Calculated properties

- fluorinated monoclinic HfO2(-111), with 18.3 F per nm², one impact of a neutral 25 eV Kr atom, incident along the normal, on a line that passes 1.14 Å from F 1.0 Å above the top and 1.30 Å from Hf 0.5 Å below the top, slab at 0 K, depths below the host's highest atom, negative above it: r2SCAN molecular dynamics (remark: one trajectory, not a mean) projectile d$_{NN}$ (t = 1.3 fs) 3.37 Å, projectile d$_{NN}$ (t = 9.8 fs) 2.77 Å, projectile d$_{NN}$ (t = 18.4 fs) 2.23 Å, projectile d$_{NN}$ (t = 27.1 fs) 1.93 Å, projectile d$_{NN}$ (t = 38.7 fs) 2.21 Å, projectile d$_{NN}$ (t = 52.8 fs) 2.05 Å
- clean Si(100)-p(2×2) asymmetric-dimer surface after addition of 10.2 Cl/nm², one impact of a neutral 15 eV Ar atom, normal incidence, aimed 0.1 Å from the highest atom (Cl), path passing 0.10 Å from Cl 1.0 Å above the top and 1.68 Å from Si at the top, slab at 0 K, depth below the host's highest atom (negative above): r2SCAN molecular dynamics (remark: one trajectory, not a mean) projectile d$_{NN}$ (t = 1.3 fs) 3.69 Å, projectile d$_{NN}$ (t = 8.9 fs) 3.04 Å, projectile d$_{NN}$ (t = 16.7 fs) 2.41 Å, projectile d$_{NN}$ (t = 25.3 fs) 1.89 Å, projectile d$_{NN}$ (t = 27.5 fs) 1.84 Å, projectile d$_{NN}$ (t = 66.9 fs) 3.42 Å
- rearranged form of bare β-Si3N4(0001), one impact of a neutral 15 eV Ar atom, incident along the normal, aimed at a point 0.1 Å from the middle of the widest gap between the top atoms, on a line that passes 0.24 Å from N 1.7 Å below the top and 1.54 Å from Si 1.9 Å below the top, slab at 0 K, depths below the host's highest atom, negative above it: r2SCAN molecular dynamics (remark: one trajectory, not a mean) projectile d$_{NN}$ (t = 84.5 fs) 2.62 Å, projectile d$_{NN}$ (t = 98.6 fs) 2.96 Å, projectile d$_{NN}$ (t = 112.6 fs) 3.15 Å, projectile d$_{NN}$ (t = 127.7 fs) 3.44 Å, projectile d$_{NN}$ (t = 141.7 fs) 3.74 Å
- uncovered Ru(0001) substrate, one impact of a neutral 35 eV Ar atom, normal incidence, impact parameters 0.77 Å to top-layer Ru and 1.30 Å to Ru at depth 2.0 Å, slab at 0 K, depth measured from the topmost host atom, positive inward: r2SCAN molecular dynamics (remark: one trajectory, not a mean) projectile d$_{NN}$ (t = 29.5 fs) 1.69 Å, projectile d$_{NN}$ (t = 38.6 fs) 1.81 Å, projectile d$_{NN}$ (t = 56.1 fs) 2.58 Å, projectile d$_{NN}$ (t = 64 fs) 2.98 Å, projectile d$_{NN}$ (t = 71.7 fs) 3.28 Å, projectile d$_{NN}$ (t = 87.1 fs) 4.14 Å